| formula | case | method | remark | CBM depth below vacuum [eV] |
|---|---|---|---|---|
| S₃SeSn₂ | 2D form | LDA | - | 5.5 |
| InS | 2D form, uniaxial strain of +1.2% parallel to the shortest primitive vector | AM05 | - | 4.5 |
| MoSe₂ | 2D form, in-plane uniaxial ε = +2%, ⊥ shortest lattice translation | PBE | - | 4.0 |
| CrSnTe₃ | 2D form | MS2 | - | 4.7 |
| Sn5S9Se | sheet | PBE | doubtful | 5.2 |
| Hf₃Se₈Zr | 2D form | PBEsol | - | 5.1 |
| FK | 2D form | PBEsol | - | 0.8 |
| BiSbSe₃ | 2D form, +2% in-plane biaxial strain | PBEsol | - | 5.3 |